With DFT (r2SCAN), we obtain for FeMo6Ta5 [Immm] (element: Fe) a range of the isomer shifts of ⁵⁷Fe's sites of 0.00 mm/s and a quadrupole splitting of ⁵⁷Fe of 0.07 mm/s.
Calculations on Al2Fe3Si4 [Cmcm] (element: Fe) with DFT (r2SCAN) yield a range of the isomer shifts of ⁵⁷Fe's sites of 0.01 mm/s and a quadrupole splitting of ⁵⁷Fe of 0.94 mm/s.
With DFT (r2SCAN), we obtain for Al5Rh4Fe [P4/mmm] (element: Fe) a range of the isomer shifts of ⁵⁷Fe's sites of 0.00 mm/s and a quadrupole splitting of ⁵⁷Fe of 0.33 mm/s.